Computed values

formula, symmetry, case, theory, result
W2V2S5Te3, Cm, ε_biax = -1.2% in the (100) plane, r2SCAN+D3(BJ), longest distance from Te to its first shell of neighbours 2.730 Å; strain normal to the (100) plane 0.718 %
Ge2TeSe, Pmc21, -3.6% strain applied along the [100] axis, rev-vdW-DF2, longest distance from Te to its first shell of neighbours 2.827 Å; mean transverse strain 1.565 %